Simulation summary

* CdZnS2 (space group P-4m2): GGA-PBEsol volume per atom 21.8 Å³/atom